Calculated properties

Q: What does r2SCAN give for Al3NiO6 (space group P1, triclinic)?
A: The crystal density is 4.52 g/cm³, the energy above the convex hull of competing phases is 42 meV per atom and the E_coh is 5.95 eV/atom.